According to DD-PBE0 on HSE06 geometries, the Ca_Al defect in aluminum nitride (AlN) (+1 charge state, spin-1, near-Cs symmetry) has a net spin on all the Al atoms of 0.00 electrons, a net spin on all the Ca atoms of 0.10 electrons and a net spin on all the N atoms of 1.91 electrons.